1. tetragonal Ca2Pd2H [No. 139]: DFT-r2SCAN cell volume per atom 17.7 Å3/atom
2. orthorhombic Ag7Sb [No. 59]: DFT-r2SCAN cell volume per atom 18.4 Å3/atom